Within r²SCAN+rVV10, tetragonal Y2ZnSb4 (yttrium zinc antimonide) in P-4m2 is found to have a shear modulus of 33.8 GPa, an E of 86.5 GPa, a Poisson coefficient of 0.28, a theoretical density of 6.66 g/cm³, a bulk modulus of 62.7 GPa and a universal anisotropy index A^U of 0.90.

Within r2SCAN, IrAsP in P21 is found to have an energy above the hull (EAH) of 37 meV per atom, a cohesion energy of 5.14 eV per atom, a theoretical density of 10.05 g/cm³ and a formation enthalpy with spin-orbit coupling of -0.671 eV per atom.

hexagonal Ti-Mn-Fe compound Ti2MnFe3 in P63/mmc was studied in r2SCAN, where its worst-axis ρ_0λ equals 24.5 ×10⁻¹⁶ Ω m² and its transport spin polarization P_t equals -9 %.

Within r²SCAN+rVV10, triclinic C12H14N2OS in P-1 is found to have an elastic stiffness constant C45 of -1.4 GPa, an elastic stiffness constant C46 of 0.3 GPa and an elastic stiffness constant C56 of 2.6 GPa.

Ta3V3Sn2 in R32 was studied in r2SCAN, where its plasma energy equals 1.89 eV, its v_F,rms equals 1.53 ×10⁵ m/s, its interconnect figure of merit ρλ equals 24.0 ×10⁻¹⁶ Ω m², its ħω_p,min equals 1.87 eV, its maximum Drude plasma frequency equals 1.94 eV and its ρ × λ (best axis) equals 22.9 ×10⁻¹⁶ Ω m².

Within r²SCAN+rVV10, monoclinic C16H14O4 in Cc is found to have a V/N of 9 Å3/atom.

monoclinic C18H15NO5 in Cc was studied in r²SCAN+rVV10, where its d_NN(H–N) equals 1.02 angstrom, its d_NN(C–H) equals 1.08 angstrom, its d_NN(C–O) equals 1.20 angstrom, its distance between nearest carbon atoms equals 1.38 angstrom and its d_NN(C–N) equals 1.39 angstrom.

orthorhombic Sr-Ir-Zn compound SrIr2Zn5 in Immm was studied in r2SCAN, where its worst-axis ρ_0λ equals 20.4 ×10⁻¹⁶ Ω m².

Within r²SCAN shifted to the HSE06 gap, monoclinic Ba2CeBe2P4 (barium cerium beryllium phosphide) in C2/m is found to have a theoretical absorption onset energy minus bandgap of 0.46 eV, a threshold energy for direct absorption of 10 per micrometer of 1.60 eV, a direct absorption coefficient at 589 nm of 24 per μm and an ideal solar cell efficiency for a 0.5 μm thick absorber with direct absorption only of 20.1 %.

Within r²SCAN+rVV10, Sr4SbTe2Br in I4/mmm is found to have a m_e* in the ab plane of 0.36 m₀ and a m_e*[001] of 0.39 m₀.

Within r²SCAN+rVV10, Rb3Y2HfS6 in C2/m is found to have a V_zz(Y) of 1.52 ×10²¹ V/m², an asymmetry parameter η of the Y EFG tensor of 0.07, a V_zz(Hf) of 1.20 ×10²¹ V/m², an asymmetry parameter η of the Hf EFG tensor of 0.69, an unsigned quadrupole coupling constant (QCC) of Hf of 98.1 MHz and a highest Hf NQR frequency of 20.0 MHz.

orthorhombic Sr3YbMn2O8 (strontium ytterbium manganese oxide) in Amm2 was studied in HSE06, where its theoretical single-spin-channel band gap equals 4.28 eV.

orthorhombic Mg14AlCrO16 (magnesium aluminum chromium oxide) in Pmmm was studied in r²SCAN+U, where its magnetic moment per atom equals 0.0 μ_B/atom.

orthorhombic V6WGe (vanadium tungsten germanide) in Amm2 was studied in r2SCAN, where its V_zz(W) equals -12.9 ×10²¹ V/m², its asymmetry parameter η of the W EFG tensor equals 0.17, its V_zz(Ge) equals -2.78 ×10²¹ V/m², its asymmetry parameter η of the Ge EFG tensor equals 0.30, its unsigned quadrupole coupling constant (QCC) of Ge equals 13.2 MHz and its highest Ge NQR frequency equals 2.18 MHz.

Within r2SCAN, tetragonal Ni-Rh-Cu compound Ni4Rh3Cu in I4/mmm is found to have a CIELAB lightness L* of 88, a CIELAB red-green coordinate a* of 0.00, a colour coordinate b* of 1 and a metric chroma C*_ab of 1.

Within r2SCAN, orthorhombic Th3WN6 (thorium tungsten nitride) in Cmc21 is found to have an effective hole mass along the crystallographic c axis of 0.84 m₀, a hole mass along the b-axis of 4.1 m₀ and a hole effective mass along the a axis of 15 m₀.

monoclinic CsTi3F9 (cesium titanium fluoride) in C2/m was studied in HSE06, where its theoretical single-spin-channel band gap equals 9.02 eV.

Within r2SCAN, rhombohedral Nb2AuC (niobium gold carbide) in R3m is found to have a spectral width of the hyperbolic regime of 0.00 eV and an avg. Im ε_inter for λ from 800 to 2500 nm of 32.

C15H20N2O3 in Cc was studied in r²SCAN+rVV10, where its theoretical smallest direct band-gap energy E_g,dir equals 3.71 eV.

cubic Ac2MgRuO6 (actinium magnesium ruthenium oxide) in Fm-3m was studied in r2SCAN, where its magnetic moment per atom equals 0.2 μ_B/atom.

Within r²SCAN+rVV10, monoclinic C2H10Li2N2O8S2 in C2/c is found to have an average Bader charge of Li of 0.90 e, an average Bader charge of C of 0.29 e, an average Bader charge of O of -1.45 e, an average Bader charge of N of -1.15 e, an average Bader charge of H of 0.34 e and an average Bader charge of S of 4.07 e.

CaRhN in P42/mmc was studied in r2SCAN, where its V/N equals 16 Å3/atom.

orthorhombic BaNb5O13 (barium niobium oxide) in Pbcm was studied in r2SCAN, where its d_NN(Nb–O) equals 1.85 angstrom and its d_NN(Ba–O) equals 2.65 angstrom.

monoclinic Sr2AlH7 (strontium aluminum hydride) in C2/c was studied in r2SCAN, where its number of electrons in occupied 3p states per Al atom equals 2.3, its occupied Al 3p band centre relative to the VBM equals -3.09 eV, its number of electrons in occupied 1s states per H atom equals 1.4 and its occupied H 1s band centre relative to the VBM equals -2.08 eV.